Simulation summary

[DFT-r2SCAN] Ga-Zn-O in the amorphous phase (Ga:Zn at. ratio 1:2), Zn atom (bonded to 5 O; 3.45 Å from the defect) at an O vacancy (charge +2; the missing O was bonded to 1 Ga and 2 Zn; nearest metals Zn at 1.8 Å, Ga at 1.9 Å, Zn at 2.2 Å, Ga at 3.1 Å and Zn at 3.4 Å) (remark: not checked against measurements; a learned potential made the glass; includes a lasting rearrangement of the glass; without the cell's charged background, about 0.2 eV higher per unit of positive charge; with the core hole its sign may differ): initial-state Zn 1s core-level shift (CLS) from the mean Zn binding energy in the defect-free film = 0.07 eV, defect-induced initial-state shift in the Zn 1s binding energy of the same atom = 0.09 eV
[DFT-r2SCAN] non-crystalline InGaZnO4 formed by cooling at 3 kelvin per picosecond, Zn atom (neighbours O at 1.91, 1.96 and 2.11 Å; H at 1.56 Å; nearest metal Ga at 2.88 Å; 1.56 Å from the defect) at an O vacancy holding one H (charge -1; as H on metal; the missing O was bonded to 1 In, 1 Ga and 1 Zn; nearest metals Ga at 1.6 Å, In at 1.9 Å, Zn at 1.9 Å, Ga at 3.2 Å and In at 3.5 Å) (remark: not checked against measurements; a learned potential made the glass; metals trap two of the electrons, and in HSE06 such forms are almost never as stable as charge +1; includes a lasting rearrangement of the glass; without the cell's charged background, about 0.2 eV higher per unit of positive charge; with the core hole its sign may differ): initial-state Zn 1s core-level shift (CLS) from the mean Zn binding energy in the defect-free film = 0.54 eV, defect-induced initial-state shift in the Zn 1s binding energy of the same atom = 0.46 eV
[DFT-r2SCAN] amorphous In-Ga-Zn-O (In:Ga:Zn = 2:1:3), Zn atom (bonded to 4 O and 1 H; to 4 O without the defect; 1.86 Å from the defect) at an O vacancy holding one H (charge -1; as H on metal; the missing O was bonded to 2 In and 2 Zn; nearest metals In at 1.4 Å, In at 2.3 Å, Zn at 2.4 Å, Zn at 3.1 Å and Zn at 3.1 Å) (remark: not checked against measurements; a learned potential made the glass; it may ionize in a larger cell; metals trap two of the electrons, and in HSE06 such forms are almost never as stable as charge +1; without the cell's charged background, about 0.2 eV higher per unit of positive charge; with the core hole its sign may differ): initial-state Zn 1s core-level shift (CLS) from the mean Zn binding energy in the defect-free film = 0.09 eV, defect-induced initial-state shift in the Zn 1s binding energy of the same atom = 0.17 eV
[DFT-r2SCAN] amorphous In-Ga-Zn-O (In:Ga:Zn = 5:1:3), Zn atom (bonded to 3 O and 1 H; to 4 O without the defect; 1.74 Å from the defect) at an O vacancy holding one H (charge +1; as H on metal; the missing O was bonded to 1 In, 1 Ga and 1 Zn; nearest metals Ga at 1.7 Å, Zn at 1.8 Å, In at 2.3 Å, Zn at 3.4 Å and In at 3.5 Å) (remark: not checked against measurements; a learned potential made the glass; without the cell's charged background, about 0.2 eV higher per unit of positive charge; with the core hole its sign may differ): initial-state Zn 1s core-level shift (CLS) from the mean Zn binding energy in the defect-free film = 0.93 eV, defect-induced initial-state shift in the Zn 1s binding energy of the same atom = 1.00 eV
[DFT-r2SCAN] In-Zn-O in the amorphous phase (In:Zn at. ratio 1:5), Zn atom (bonded to 4 O; to 5 O without the defect; 3.11 Å from the defect) at interstitial H (charge +1; as a hydroxyl; nearest metals Zn at 2.4 Å, Zn at 2.4 Å, Zn at 2.6 Å, Zn at 2.6 Å and In at 2.7 Å) (remark: not checked against measurements; a learned potential made the glass; without the cell's charged background, about 0.2 eV higher per unit of positive charge; with the core hole its sign may differ): initial-state Zn 1s core-level shift (CLS) from the mean Zn binding energy in the defect-free film = 0.01 eV, defect-induced initial-state shift in the Zn 1s binding energy of the same atom = 0.03 eV
[DFT-r2SCAN] amorphous In-Ga-Zn-O (In:Ga:Zn = 1:1:2), Zn atom (bonded to 4 O; 2.24 Å from the defect) at an O vacancy (charge +2; the missing O was bonded to 1 Ga and 3 Zn; nearest metals Zn at 2.2 Å, Zn at 2.3 Å, Zn at 2.3 Å, Ga at 2.7 Å and Zn at 3.2 Å) (remark: not checked against measurements; a learned potential made the glass; without the cell's charged background, about 0.2 eV higher per unit of positive charge; with the core hole its sign may differ): initial-state Zn 1s core-level shift (CLS) from the mean Zn binding energy in the defect-free film = 0.60 eV, defect-induced initial-state shift in the Zn 1s binding energy of the same atom = 0.75 eV
[DFT-r2SCAN] In-Zn-O in the amorphous phase (In:Zn at. ratio 5:1), Zn atom (bonded to 4 O; 2.39 Å from the defect) (the higher in shift of 2 such) at interstitial H (charge -1; as a hydroxyl; nearest metals Zn at 2.4 Å, Zn at 2.4 Å, Zn at 2.5 Å, In at 2.5 Å and In at 3.1 Å) (remark: not checked against measurements; a learned potential made the glass; metals trap two of the electrons, and in HSE06 such forms are almost never as stable as charge +1; includes a lasting rearrangement of the glass; without the cell's charged background, about 0.2 eV higher per unit of positive charge; with the core hole its sign may differ): initial-state Zn 1s core-level shift (CLS) from the mean Zn binding energy in the defect-free film = 0.03 eV, defect-induced initial-state shift in the Zn 1s binding energy of the same atom = -0.16 eV
[DFT-r2SCAN] amorphous Ga-Zn oxide (Ga:Zn = 5:1), Zn atom (bonded to 4 O; to 6 O without the defect; 2.75 Å from the defect) at an O vacancy holding one H (charge +1; as H on metal; the missing O was bonded to 3 Ga and 1 Zn; nearest metals Ga at 1.7 Å, Ga at 2.1 Å, Ga at 2.3 Å, Zn at 2.8 Å and Ga at 3.5 Å) (remark: not checked against measurements; a learned potential made the glass; without the cell's charged background, about 0.2 eV higher per unit of positive charge; with the core hole its sign may differ): initial-state Zn 1s core-level shift (CLS) from the mean Zn binding energy in the defect-free film = 0.35 eV, defect-induced initial-state shift in the Zn 1s binding energy of the same atom = 0.35 eV
[DFT-r2SCAN] Ga-Zn-O in the amorphous phase (Ga:Zn at. ratio 1:5), Zn atom (bonded to 4 O; 3.63 Å from the defect) at an O vacancy holding one H (charge -1; as H on metal; the missing O was bonded to 4 Zn; nearest metals Zn at 1.6 Å, Zn at 1.7 Å, Zn at 1.7 Å, Zn at 2.2 Å and Zn at 3.5 Å) (remark: not checked against measurements; a learned potential made the glass; metals trap two of the electrons, and in HSE06 such forms are almost never as stable as charge +1; without the cell's charged background, about 0.2 eV higher per unit of positive charge; with the core hole its sign may differ): initial-state Zn 1s core-level shift (CLS) from the mean Zn binding energy in the defect-free film = 0.08 eV, defect-induced initial-state shift in the Zn 1s binding energy of the same atom = 0.12 eV
[DFT-r2SCAN] amorphous In-Ga-Zn-O (In:Ga:Zn = 1:1:4), Zn atom (bonded to 3 O; to 4 O without the defect; 1.76 Å from the defect) at an O vacancy holding one H (charge -1; as H on metal; the missing O was bonded to 1 In and 2 Zn; nearest metals Zn at 1.6 Å, Zn at 1.8 Å, In at 1.8 Å, Zn at 2.8 Å and In at 2.9 Å) (remark: not checked against measurements; a learned potential made the glass; metals trap two of the electrons, and in HSE06 such forms are almost never as stable as charge +1; without the cell's charged background, about 0.2 eV higher per unit of positive charge; with the core hole its sign may differ): initial-state Zn 1s core-level shift (CLS) from the mean Zn binding energy in the defect-free film = 1.01 eV, defect-induced initial-state shift in the Zn 1s binding energy of the same atom = 0.86 eV
[DFT-r2SCAN] Ga-Zn-O in the amorphous phase (Ga:Zn at. ratio 1:1), Zn atom (bonded to 5 O; to 4 O without the defect; 3.72 Å from the defect) at an O vacancy (charge +2; the missing O was bonded to 2 Ga and 1 Zn; nearest metals Zn at 2.1 Å, Ga at 2.1 Å, Ga at 2.5 Å, Ga at 3.1 Å and Ga at 3.7 Å) (remark: not checked against measurements; a learned potential made the glass; includes a lasting rearrangement of the glass; without the cell's charged background, about 0.2 eV higher per unit of positive charge; with the core hole its sign may differ): initial-state Zn 1s core-level shift (CLS) from the mean Zn binding energy in the defect-free film = 0.04 eV, defect-induced initial-state shift in the Zn 1s binding energy of the same atom = -0.23 eV
[DFT-r2SCAN] amorphous In-Ga-Zn oxide (In:Ga:Zn = 1:3:2), Zn atom (bonded to 4 O; 2.58 Å from the defect) at interstitial H (charge -1; as a hydroxyl; nearest metals Zn at 2.6 Å, Zn at 2.7 Å, Ga at 2.7 Å, In at 2.8 Å and Ga at 2.9 Å) (remark: not checked against measurements; a learned potential made the glass; metals trap two of the electrons, and in HSE06 such forms are almost never as stable as charge +1; without the cell's charged background, about 0.2 eV higher per unit of positive charge; with the core hole its sign may differ): initial-state Zn 1s core-level shift (CLS) from the mean Zn binding energy in the defect-free film = 0.07 eV, defect-induced initial-state shift in the Zn 1s binding energy of the same atom = -0.10 eV